Computed values

When PbCl2F (I4/mmm) is calculated with GGA-PBEsol (remark: doubtful: the cell and its end members may not have kept one structure), the energy of mixing ΔE_mix (reference states: PbF3 and PbCl3, both in space group Fm-3m) is -5.573 meV atom⁻¹.

When Pb2ClF5 (I4mm) is calculated with r²SCAN (remark: doubtful: the cell and its end members may not have kept one structure), the energy of mixing ΔE_mix (reference states: PbF3 and PbCl3, both in space group Fm-3m) is -7.048 meV atom⁻¹.